Relaxed structures from a DFT study of interstitial O near the interface of SiO2 on the polar faces of 4H-SiC

They can include metastable forms and reference structures, such as a clean host or a free molecule. Learned potentials proposed many of the starting structures, and made any amorphous part.

A periodic cell (C91H8O64Si120), relaxed in r2SCAN:
283
Lattice="11.0972 0 0 -0.4268 11.089 0 -0.8096 0.6209 25.9901" pbc="T T T"
C 4.07 4.629 0.5
C 4.944 1.629 0.627
C 3.183 7.623 0.625
C 7.972 1.036 0.721
C 1.895 2.377 0.748
C 0.979 5.3 0.719
C 6.167 6.857 0.689
C 8.284 9.021 0.687
C 2.328 10.556 0.748
C 10.861 0.105 0.755
C 10.022 3.049 0.776
C 7.043 3.885 0.766
C 9.187 6.061 0.819
C 0.192 8.283 0.795
C 5.316 9.81 0.77
Si 3.636 2.891 1.222
Si 2.763 5.849 1.161
Si 6.606 2.169 1.332
Si 5.748 5.123 1.284
Si 7.861 7.317 1.346
Si 4.889 8.08 1.325
Si 1.905 8.813 1.335
Si 7.045 10.316 1.258
Si 4.046 11.037 1.347
Si 1.469 0.656 1.369
Si 0.616 3.575 1.371
Si 8.746 4.311 1.387
Si -0.217 6.581 1.43
Si 9.992 9.493 1.366
Si 9.644 1.359 1.482
C 2.762 5.835 3.116
C 1.48 0.66 3.249
C 6.606 2.142 3.221
C 3.632 2.889 3.151
C 5.74 5.103 3.185
C 7.886 7.312 3.227
C 4.891 8.064 3.208
C 1.917 8.797 3.223
C 10.011 9.512 3.248
C 7.046 10.304 3.18
C 4.048 11.028 3.228
C 9.614 1.379 3.318
C 0.631 3.601 3.251
C 8.746 4.346 3.257
C -0.21 6.564 3.282
Si 6.184 0.42 3.848
Si 3.198 1.169 3.845
Si 5.322 3.377 3.83
Si 2.353 4.116 3.81
Si 7.45 5.586 3.846
Si 4.461 6.332 3.813
Si 1.509 7.063 3.842
Si 6.604 8.563 3.828
Si 0.223 1.887 3.909
Si 8.31 2.622 3.88
Si 10.457 4.835 3.883
Si 9.593 7.796 3.88
Si 3.619 9.298 3.854
Si 0.631 10.017 3.87
Si 8.739 10.742 3.887
C 6.185 0.406 5.743
C 3.199 1.161 5.749
C 5.328 3.369 5.733
C 2.358 4.114 5.723
C 7.456 5.584 5.737
C 4.468 6.332 5.718
C 1.508 7.062 5.738
C 6.604 8.555 5.728
C 3.622 9.293 5.749
C 0.215 1.885 5.784
C 8.311 2.619 5.761
C 10.458 4.838 5.761
C 9.599 7.796 5.762
C 0.636 10.018 5.764
C 8.739 10.743 5.768
Si 1.497 0.657 6.394
Si 9.594 1.383 6.377
Si 6.6 2.126 6.369
Si 3.628 2.881 6.377
Si 0.655 3.617 6.372
Si 8.742 4.349 6.364
Si 5.744 5.099 6.352
Si 2.778 5.832 6.373
Si -0.201 6.566 6.364
Si 7.879 7.315 6.356
Si 4.899 8.055 6.363
Si 1.923 8.787 6.381
Si 10.026 9.52 6.39
Si 7.03 10.266 6.387
Si 4.053 11.015 6.381
C 9.594 1.378 8.25
C 8.748 4.345 8.241
C 5.743 5.099 8.236
C -0.195 6.569 8.24
C 7.879 7.319 8.232
C 1.497 0.657 8.284
C 6.598 2.115 8.253
C 3.63 2.873 8.277
C 0.661 3.615 8.251
C 2.776 5.829 8.272
C 4.904 8.051 8.259
C 1.925 8.784 8.272
C 10.029 9.522 8.274
C 7.032 10.267 8.279
C 4.053 11.008 8.279
Si 10.056 3.093 8.845
Si 7.01 3.847 8.832
Si 9.18 6.1 8.822
Si 7.892 0.904 8.909
Si 4.899 1.639 8.933
Si 1.927 2.388 8.918
Si 4.051 4.596 8.912
Si 1.071 5.333 8.905
Si 6.181 6.818 8.884
Si 3.207 7.552 8.911
Si 0.216 8.288 8.896
Si 8.315 9.032 8.896
Si 5.327 9.77 8.916
Si 2.351 10.51 8.91
Si -0.646 11.253 8.902
C 10.068 3.078 10.707
C 7.003 3.837 10.682
C 9.182 6.103 10.672
C 7.897 0.906 10.819
C 1.925 2.393 10.823
C 4.056 4.595 10.821
C 1.071 5.326 10.815
C 6.185 6.815 10.783
C 3.213 7.551 10.819
C 0.215 8.279 10.786
C 8.318 9.027 10.79
C 5.33 9.766 10.823
C 2.35 10.509 10.8
C -0.649 11.257 10.795
C 4.898 1.637 10.863
Si 8.751 4.339 11.103
Si 1.492 0.658 11.405
Si 6.626 2.152 11.442
Si 5.789 5.078 11.392
Si -0.236 6.544 11.396
Si 7.902 7.282 11.387
Si 1.918 8.783 11.416
Si 10.034 9.524 11.394
Si 7.044 10.26 11.434
Si 9.605 1.408 11.451
Si 3.616 2.887 11.498
Si 0.621 3.604 11.452
Si 2.783 5.827 11.456
Si 4.92 8.042 11.467
Si 4.046 10.983 11.478
C 8.758 4.321 12.828
C 1.499 0.656 13.261
C 5.833 5.063 13.274
C -0.261 6.513 13.298
C 7.923 7.25 13.283
C 1.903 8.78 13.289
C 10.04 9.534 13.264
C 7.049 10.253 13.32
C 9.604 1.429 13.434
C 6.641 2.165 13.367
C 0.578 3.604 13.403
C 2.8 5.841 13.363
C 4.938 8.032 13.417
C 4.054 10.966 13.407
C 3.594 2.907 13.463
Si 7.654 5.418 13.804
Si 9.62 7.79 13.847
Si 6.213 0.415 13.942
Si 8.377 2.861 13.885
Si 10.214 4.774 13.855
Si 4.569 6.273 13.94
Si 1.442 7.059 13.9
Si 0.641 10.024 13.882
Si 8.755 10.749 13.932
Si 3.188 1.129 13.956
Si 0.247 1.851 13.99
Si 5.362 3.392 13.957
Si 2.248 4.184 14.048
Si 6.685 8.502 13.965
Si 3.578 9.201 14.036
C 8.737 4.39 15.153
H 1.281 7.146 15.347
O 9.567 7.904 15.482
O 0.691 10.184 15.529
O 6.201 0.454 15.566
O 2.991 0.989 15.583
O 0.466 1.632 15.649
O 5.514 3.586 15.589
O 4.785 6.111 15.573
O 7.014 8.525 15.599
O 8.759 10.47 15.564
O 1.929 4.501 15.655
O 3.332 8.937 15.652
Si 8.515 8.959 16.137
Si 1.567 0.514 16.212
H 8.716 4.43 16.24
Si 5.135 4.839 16.538
Si 6.702 0.726 17.054
O 8.07 1.581 17.121
Si 2.351 5.131 17.101
O 2.489 6.745 17.109
Si 3.095 8.253 17.12
H -0.431 1.895 17.158
O 3.801 4.49 17.385
O 6.175 5.196 17.716
O 8.789 8.92 17.706
O 5.829 1.883 17.827
O 4.567 8.262 17.78
O 6.286 10.381 17.785
O 1.257 11.476 17.81
O 4.377 1.668 17.892
O 10.421 1.916 18.097
O 2.081 9.075 18.08
O 1.424 4.636 18.335
Si 8.876 2.211 18.394
O 8.652 3.812 18.606
Si 5.635 9.137 18.599
O 8.879 6.488 18.779
Si 1.485 10.314 18.94
Si 8.386 8.015 18.979
O 6.776 8.105 19.082
Si 5.694 5.146 19.305
Si 4.253 2.372 19.39
O 2.664 2.568 19.512
Si 8.548 5.11 19.574
H 4.753 6.211 19.637
O 0.06 10.043 19.649
O 8.315 1.435 19.709
O 5.045 3.722 19.683
Si 1.66 3.8 19.716
O 4.928 9.771 19.881
O 7.054 5.26 20.17
O 2.503 10.646 20.174
O 0.268 3.207 20.258
O 9.038 8.657 20.297
O 4.827 1.303 20.445
Si 4.041 10.836 20.678
O 9.545 4.979 20.836
Si -0.999 9.749 20.835
O 2.292 4.727 20.913
Si 8.664 1.192 21.27
Si -0.708 3.737 21.432
O 9.298 11.056 21.353
O 9.381 2.543 21.816
O 1.005 6.767 21.797
O 7.307 0.9 22.124
O -0.235 9.095 22.104
Si 1.565 5.309 22.236
O 4.515 10.627 22.216
O 0.289 4.325 22.594
Si 0.158 7.708 22.798
Si 5.612 11.51 23.04
O 9.926 6.872 23.238
O 2.496 5.534 23.541
O 5.215 1.567 23.802
O 8.839 4.469 24.093
O 1.117 7.961 24.084
O 4.094 3.704 24.201
O 9.793 2.04 24.328
O 5.076 5.988 24.3
O 3.935 8.176 24.262
O 6.674 8.253 24.264
O 2.415 10.127 24.333
O 8.717 10.379 24.324
O 6.178 10.667 24.285
O 0.01 11.228 24.328
O 2.62 1.589 24.356
Si 9.581 5.895 24.473
Si 3.672 5.179 24.604
Si 4.078 2.207 24.729
Si 5.324 7.51 24.811
Si 2.449 8.571 24.771
Si 7.322 9.673 24.822
Si 1.509 11.32 24.897
Si 9.645 11.625 24.882
Si 8.81 3.127 25.039
O 7.457 2.142 25.311
O -0.099 5.679 25.279
O 8.524 6.755 25.361
H 1.003 3.007 25.643
H 6.268 4.497 25.661
H -0.636 8.855 25.69
H 4.475 10.44 25.668

A periodic cell (C91H8O64Si120), relaxed in HSE06:
283
Lattice="11.0972 0 0 -0.4268 11.089 0 -0.8096 0.6209 25.9901" pbc="T T T"
C 4.053 4.632 0.517
C 3.167 7.625 0.645
C 7.961 1.044 0.739
C 4.927 1.634 0.655
C 0.963 5.3 0.733
C 6.15 6.86 0.712
C 8.266 9.027 0.71
C 10.846 0.109 0.783
C 1.882 2.379 0.773
C 10.009 3.052 0.806
C 7.029 3.888 0.787
C 9.175 6.064 0.829
C 0.177 8.287 0.818
C 5.302 9.815 0.794
C 2.313 10.558 0.773
Si 3.622 2.896 1.245
Si 2.747 5.851 1.181
Si 5.732 5.126 1.302
Si 4.874 8.084 1.345
Si 7.03 10.324 1.282
Si 1.455 0.659 1.393
Si 6.593 2.172 1.356
Si 0.603 3.578 1.396
Si 8.731 4.316 1.408
Si -0.231 6.582 1.45
Si 7.847 7.319 1.361
Si 1.891 8.816 1.357
Si 9.976 9.495 1.388
Si 4.03 11.041 1.37
Si 9.629 1.362 1.509
C 2.75 5.838 3.13
C 6.594 2.146 3.24
C 3.62 2.893 3.169
C 5.727 5.107 3.2
C 7.874 7.315 3.241
C 4.878 8.068 3.224
C 1.905 8.801 3.24
C 7.034 10.308 3.197
C 4.035 11.032 3.247
C 1.468 0.663 3.269
C 9.602 1.383 3.341
C 0.619 3.604 3.271
C 8.734 4.351 3.275
C -0.222 6.567 3.299
C 9.998 9.515 3.266
Si 5.31 3.382 3.845
Si 2.342 4.121 3.825
Si 4.448 6.336 3.826
Si 6.592 8.568 3.84
Si 6.171 0.424 3.864
Si 3.186 1.174 3.861
Si 0.211 1.89 3.925
Si 8.298 2.627 3.895
Si 10.445 4.838 3.897
Si 7.437 5.59 3.858
Si 1.498 7.067 3.856
Si 9.581 7.799 3.893
Si 3.607 9.303 3.869
Si 0.619 10.021 3.884
Si 8.726 10.745 3.903
C 5.317 3.373 5.742
C 2.349 4.119 5.733
C 7.446 5.588 5.745
C 4.458 6.336 5.727
C 1.499 7.066 5.747
C 6.594 8.559 5.735
C 6.174 0.41 5.753
C 3.189 1.166 5.76
C 0.206 1.89 5.796
C 8.3 2.623 5.771
C 10.448 4.842 5.772
C 9.589 7.8 5.771
C 3.612 9.298 5.76
C 0.626 10.022 5.775
C 8.728 10.746 5.78
Si 1.487 0.661 6.402
Si 9.584 1.387 6.383
Si 6.59 2.13 6.375
Si 3.618 2.886 6.385
Si 0.646 3.621 6.379
Si 8.732 4.353 6.37
Si 5.733 5.104 6.357
Si 2.768 5.837 6.381
Si -0.21 6.571 6.369
Si 7.869 7.32 6.359
Si 4.889 8.06 6.368
Si 1.913 8.791 6.388
Si 10.017 9.524 6.396
Si 7.02 10.27 6.393
Si 4.042 11.019 6.388
C 8.74 4.348 8.244
C 5.734 5.104 8.237
C -0.201 6.574 8.241
C 7.871 7.323 8.23
C 1.489 0.662 8.289
C 9.586 1.382 8.251
C 6.589 2.119 8.254
C 3.622 2.878 8.28
C 0.654 3.62 8.254
C 2.769 5.834 8.275
C 4.895 8.056 8.26
C 1.917 8.789 8.275
C 10.023 9.527 8.276
C 7.023 10.271 8.281
C 4.044 11.013 8.282
Si 10.05 3.096 8.842
Si 7.001 3.851 8.827
Si 9.174 6.106 8.816
Si 7.884 0.91 8.907
Si 4.891 1.644 8.934
Si 1.92 2.393 8.919
Si 4.043 4.6 8.912
Si 1.064 5.337 8.905
Si 6.173 6.823 8.881
Si 3.199 7.558 8.912
Si 0.21 8.292 8.896
Si 8.309 9.036 8.891
Si 5.317 9.775 8.915
Si 2.342 10.515 8.911
Si -0.654 11.258 8.902
C 10.065 3.081 10.7
C 6.996 3.841 10.674
C 9.179 6.108 10.66
C 7.89 0.912 10.812
C 1.92 2.4 10.822
C 4.051 4.6 10.816
C 1.066 5.331 10.81
C 6.179 6.82 10.775
C 3.206 7.557 10.814
C 0.21 8.284 10.783
C 8.314 9.03 10.778
C 5.322 9.772 10.816
C 2.342 10.515 10.798
C -0.655 11.264 10.79
C 4.891 1.642 10.859
Si 8.746 4.343 11.081
Si 1.484 0.666 11.399
Si 9.598 1.413 11.444
Si 6.618 2.158 11.432
Si 0.616 3.61 11.447
Si 5.784 5.084 11.381
Si 2.778 5.833 11.447
Si -0.242 6.548 11.386
Si 7.899 7.285 11.371
Si 1.913 8.789 11.414
Si 10.029 9.53 11.383
Si 7.041 10.262 11.413
Si 3.612 2.893 11.493
Si 4.915 8.048 11.457
Si 4.037 10.989 11.472
C 8.755 4.325 12.804
C 1.491 0.667 13.253
C 5.833 5.07 13.26
C 2.799 5.848 13.349
C -0.265 6.516 13.283
C 7.922 7.249 13.259
C 1.899 8.787 13.288
C 10.037 9.542 13.25
C 7.05 10.251 13.287
C 9.595 1.434 13.419
C 6.636 2.171 13.354
C 0.575 3.612 13.396
C 4.937 8.038 13.398
C 4.045 10.972 13.399
C 3.593 2.915 13.454
Si 10.209 4.779 13.832
Si 7.654 5.422 13.779
Si 9.616 7.796 13.824
Si 6.217 0.41 13.905
Si 3.176 1.139 13.95
Si 8.37 2.867 13.856
Si 5.362 3.403 13.949
Si 4.569 6.281 13.922
Si 1.438 7.061 13.885
Si 6.688 8.503 13.934
Si 0.635 10.035 13.875
Si 8.748 10.751 13.916
Si 0.236 1.86 13.98
Si 2.251 4.19 14.033
Si 3.579 9.205 14.028
C 8.734 4.391 15.12
H 1.278 7.138 15.332
O 6.275 0.402 15.512
O 9.567 7.915 15.451
O 0.681 10.21 15.518
O 8.748 10.476 15.547
O 2.955 1.022 15.573
O 0.426 1.651 15.64
O 5.523 3.617 15.577
O 1.965 4.503 15.643
O 4.789 6.129 15.553
O 7.024 8.511 15.559
O 3.362 8.938 15.648
Si 8.51 8.962 16.112
Si 1.533 0.543 16.205
H 8.717 4.434 16.206
Si 5.155 4.872 16.525
Si 6.384 0.524 17.087
H 10.319 1.803 17.067
Si 2.37 5.153 17.081
O 2.47 6.765 17.084
Si 3.096 8.264 17.114
O 7.323 1.774 17.441
O 3.83 4.549 17.396
O 4.867 0.649 17.723
O 4.536 2.039 17.733
O 6.203 5.234 17.695
O 8.813 8.871 17.672
O 6.396 10.195 17.714
O 4.544 8.227 17.824
O 1.214 11.505 17.805
O 9.928 1.577 17.919
O 2.068 9.099 18.041
O 1.45 4.64 18.309
Si 8.54 2.172 18.438
O 8.626 3.784 18.616
Si 5.683 9.042 18.608
O 8.97 6.449 18.756
Si 8.438 7.966 18.945
Si 1.509 10.339 18.919
O 6.822 7.998 19.066
Si 4.344 2.464 19.326
Si 5.754 5.219 19.293
O 2.763 2.636 19.525
Si 8.591 5.096 19.567
H 4.792 6.258 19.636
Si 1.713 3.828 19.696
O 5.152 3.781 19.694
O 0.123 10.061 19.696
O 8.162 1.45 19.828
O 5.046 9.741 19.897
O 2.591 10.668 20.095
O 0.325 3.178 20.188
O 7.111 5.33 20.161
O 9.092 8.627 20.249
O 4.939 1.308 20.259
Si 4.13 10.864 20.582
O 9.588 4.916 20.816
Si -0.982 9.73 20.825
O 2.306 4.779 20.885
Si 8.668 1.174 21.325
O 9.264 11.009 21.324
Si -0.64 3.683 21.386
O 9.487 2.483 21.813
O 0.997 6.765 21.815
O -0.261 9.075 22.118
O 4.534 10.734 22.148
O 7.35 0.94 22.246
Si 1.581 5.314 22.227
O 0.343 4.282 22.549
Si 0.149 7.698 22.818
Si 5.608 11.534 23.069
O 9.929 6.848 23.262
O 2.5 5.529 23.539
O 5.203 1.567 23.851
O 8.83 4.464 24.128
O 1.11 7.961 24.098
O 4.079 3.703 24.228
O 5.059 5.991 24.326
O 3.921 8.181 24.287
O 6.665 8.243 24.301
O 6.129 10.633 24.293
O 2.604 1.589 24.387
O 9.775 2.04 24.359
O 2.395 10.129 24.358
O 8.685 10.395 24.357
O -0.01 11.231 24.361
Si 9.572 5.887 24.503
Si 3.659 5.179 24.621
Si 4.059 2.209 24.761
Si 5.306 7.512 24.836
Si 2.435 8.575 24.792
Si 7.295 9.676 24.846
Si 1.491 11.322 24.923
Si 9.626 11.628 24.914
Si 8.798 3.124 25.073
O -0.113 5.677 25.313
O 7.451 2.138 25.353
O 8.523 6.75 25.389
H 0.991 3.007 25.669
H 6.253 4.5 25.683
H -0.649 8.862 25.714
H 4.464 10.446 25.692

A periodic cell (C91H8O64Si120, charge -2), relaxed in HSE06:
283
Lattice="11.0972 0 0 -0.4268 11.089 0 -0.8096 0.6209 25.9901" pbc="T T T"
C 4.053 4.632 0.509
C 3.161 7.62 0.64
C 7.958 1.042 0.749
C 4.931 1.631 0.66
C 0.962 5.292 0.736
C 6.149 6.86 0.712
C 8.268 9.028 0.715
C 10.848 0.109 0.781
C 1.883 2.378 0.771
C 10.008 3.045 0.806
C 7.027 3.886 0.789
C 9.178 6.062 0.815
C 0.178 8.286 0.815
C 5.301 9.814 0.787
C 2.315 10.557 0.771
Si 3.624 2.895 1.243
Si 2.745 5.847 1.181
Si 5.729 5.126 1.301
Si 4.869 8.083 1.34
Si 7.029 10.323 1.283
Si 1.456 0.658 1.394
Si 6.591 2.172 1.367
Si 0.601 3.573 1.401
Si 8.732 4.315 1.403
Si -0.231 6.58 1.446
Si 7.848 7.318 1.358
Si 1.89 8.816 1.356
Si 9.977 9.496 1.389
Si 4.031 11.04 1.372
Si 9.63 1.36 1.514
C 2.746 5.84 3.128
C 6.59 2.15 3.246
C 3.617 2.897 3.166
C 5.723 5.11 3.197
C 7.872 7.317 3.236
C 4.873 8.072 3.22
C 1.901 8.804 3.238
C 7.03 10.311 3.196
C 4.032 11.034 3.247
C 1.466 0.666 3.268
C 9.599 1.385 3.343
C 0.616 3.605 3.272
C 8.731 4.355 3.27
C -0.225 6.569 3.294
C 9.996 9.519 3.265
Si 2.338 4.123 3.83
Si 4.444 6.34 3.829
Si 6.588 8.57 3.841
Si 6.167 0.427 3.871
Si 3.182 1.178 3.866
Si 0.208 1.893 3.932
Si 8.295 2.631 3.9
Si 5.305 3.386 3.851
Si 10.442 4.842 3.9
Si 7.433 5.594 3.86
Si 1.494 7.071 3.858
Si 9.578 7.803 3.895
Si 3.603 9.306 3.873
Si 0.615 10.025 3.89
Si 8.722 10.748 3.909
C 5.309 3.381 5.742
C 2.342 4.125 5.732
C 7.439 5.597 5.743
C 4.451 6.345 5.724
C 1.492 7.074 5.745
C 6.587 8.566 5.732
C 6.167 0.416 5.755
C 3.182 1.174 5.76
C 0.199 1.897 5.797
C 8.293 2.631 5.771
C 10.441 4.849 5.769
C 9.583 7.809 5.768
C 3.605 9.305 5.759
C 0.619 10.031 5.775
C 8.72 10.754 5.779
Si 1.48 0.67 6.414
Si 9.576 1.395 6.394
Si 6.581 2.138 6.384
Si 3.61 2.893 6.396
Si 0.639 3.63 6.388
Si 8.725 4.362 6.377
Si 5.726 5.112 6.363
Si 2.761 5.845 6.387
Si -0.217 6.58 6.375
Si 7.863 7.33 6.366
Si 4.883 8.068 6.376
Si 1.905 8.8 6.397
Si 10.008 9.533 6.406
Si 7.013 10.277 6.404
Si 4.034 11.027 6.399
C 8.729 4.362 8.24
C 5.724 5.114 8.233
C -0.211 6.587 8.237
C 7.864 7.34 8.229
C 1.478 0.675 8.29
C 9.575 1.394 8.254
C 6.576 2.129 8.253
C 3.612 2.889 8.283
C 0.646 3.634 8.253
C 2.76 5.846 8.269
C 4.888 8.069 8.258
C 1.906 8.803 8.275
C 10.01 9.542 8.277
C 7.013 10.282 8.282
C 4.032 11.025 8.283
Si 6.989 3.86 8.836
Si 9.164 6.12 8.824
Si 7.87 0.922 8.92
Si 1.908 2.405 8.938
Si 10.04 3.111 8.852
Si 4.032 4.613 8.924
Si 1.054 5.354 8.915
Si 6.168 6.832 8.885
Si 3.189 7.569 8.918
Si 0.194 8.307 8.905
Si 8.3 9.053 8.915
Si 5.307 9.791 8.929
Si 2.329 10.531 8.929
Si -0.663 11.272 8.922
Si 4.878 1.654 8.954
C 10.052 3.101 10.695
C 6.98 3.849 10.673
C 9.166 6.127 10.659
C 7.871 0.928 10.806
C 1.905 2.418 10.827
C 4.037 4.616 10.816
C 1.056 5.356 10.803
C 6.178 6.828 10.761
C 3.198 7.575 10.803
C 0.189 8.303 10.777
C 8.304 9.055 10.801
C 5.308 9.793 10.819
C 2.322 10.537 10.803
C -0.667 11.284 10.799
C 4.873 1.653 10.869
Si 8.732 4.359 11.087
Si 1.466 0.691 11.448
Si 5.773 5.095 11.39
Si -0.254 6.569 11.4
Si 7.89 7.303 11.389
Si 4.917 8.057 11.443
Si 1.891 8.806 11.41
Si 10.028 9.558 11.423
Si 7.021 10.29 11.446
Si 9.578 1.434 11.457
Si 6.602 2.166 11.456
Si 3.594 2.909 11.515
Si 0.603 3.637 11.466
Si 2.766 5.855 11.464
Si 4.012 10.999 11.51
C 8.734 4.348 12.802
C 1.868 8.803 13.247
C 1.462 0.711 13.295
C 5.818 5.083 13.254
C -0.281 6.543 13.282
C 7.916 7.275 13.271
C 4.963 8.042 13.333
C 10.046 9.58 13.294
C 7.026 10.289 13.322
C 9.559 1.463 13.37
C 6.612 2.18 13.37
C 0.562 3.654 13.368
C 2.791 5.875 13.354
C 4.002 10.973 13.433
C 3.575 2.938 13.451
Si 10.2 4.795 13.828
Si 7.638 5.439 13.784
Si 9.613 7.826 13.846
Si 8.361 2.88 13.857
Si 4.563 6.315 13.934
Si 1.431 7.093 13.911
Si 6.676 8.532 13.94
Si 0.673 10.085 13.932
Si 8.743 10.802 13.932
Si 6.162 0.429 13.974
Si 3.129 1.18 14.001
Si 5.341 3.418 13.953
Si 2.228 4.214 14.049
Si 3.563 9.127 13.995
Si 0.176 1.917 14.076
C 8.718 4.411 15.112
H 1.192 7.135 15.345
O 3.347 8.378 15.419
O 4.897 6.136 15.533
O 9.538 7.943 15.474
O 6.101 0.459 15.585
O 2.961 1.181 15.625
O 0.153 1.872 15.63
O 5.503 3.601 15.581
O 2.009 4.54 15.647
O 6.997 8.561 15.57
O 0.923 10.167 15.556
O 8.732 10.511 15.554
Si 8.487 9.007 16.121
H 8.712 4.438 16.196
Si 5.19 4.887 16.517
Si 1.95 11.041 16.521
O 3.229 10.14 16.904
H -0.548 1.684 16.954
Si 2.407 5.226 17.082
O 2.457 6.806 17.08
Si 3.043 8.426 17.124
Si 6.247 0.737 17.157
O 7.494 1.747 17.324
O 3.875 4.595 17.396
O 6.289 5.185 17.663
O 8.753 8.932 17.69
O 4.949 1.508 17.766
O 4.509 8.156 17.826
O 10.103 1.551 17.859
O 6.1 10.395 17.873
O 1.307 11.33 17.986
Si 8.714 2.123 18.318
O 1.514 4.631 18.313
O 1.882 8.763 18.362
O 8.762 3.757 18.499
Si 5.558 9.052 18.616
O 8.949 6.47 18.71
Si 8.373 7.973 18.927
O 6.769 8.044 19.016
Si 1.463 10.134 19.097
Si 4.537 2.204 19.161
O 2.98 2.611 19.257
Si 5.877 5.002 19.254
O 5.446 3.471 19.513
Si 8.702 5.049 19.46
Si 1.882 3.726 19.6
O 8.261 1.45 19.746
H 4.856 5.938 19.711
O 0.016 10.054 19.812
O 4.931 9.555 20.013
O 7.233 5.189 20.125
O 0.535 3.024 20.169
O 4.867 1.121 20.305
O 8.999 8.571 20.285
O 2.497 10.473 20.343
O 9.778 4.851 20.652
Si 4.055 10.699 20.7
O 2.433 4.658 20.859
Si 10.013 9.667 20.887
Si 8.675 1.177 21.263
Si -0.506 3.596 21.267
O 9.155 10.934 21.414
O 9.572 2.448 21.744
O 1.052 6.701 21.779
Si 1.655 5.239 22.149
O 7.33 1.013 22.192
O -0.334 8.985 22.161
O 4.562 10.651 22.251
O 0.417 4.214 22.479
Si 0.175 7.609 22.781
Si 5.642 11.544 23.053
O 9.966 6.74 23.228
O 2.536 5.486 23.499
O 5.223 1.562 23.854
O 8.805 4.445 24.139
O 1.128 7.896 24.074
O 9.744 2.021 24.347
O 4.124 3.698 24.252
O 5.073 5.994 24.327
O 3.919 8.176 24.292
O 6.66 8.259 24.307
O 6.207 10.688 24.299
O 2.63 1.579 24.39
O 2.366 10.104 24.353
O 8.732 10.352 24.38
O 0.001 11.259 24.355
Si 9.58 5.85 24.498
Si 3.672 5.173 24.605
Si 4.084 2.199 24.764
Si 5.307 7.516 24.836
Si 2.422 8.551 24.779
Si 7.316 9.679 24.85
Si 1.499 11.32 24.919
Si 9.632 11.622 24.909
Si 8.785 3.108 25.075
O -0.111 5.642 25.321
O 7.432 2.144 25.367
O 8.547 6.752 25.374
H 0.989 3.008 25.668
H 6.247 4.492 25.686
H -0.651 8.864 25.712
H 4.465 10.448 25.684
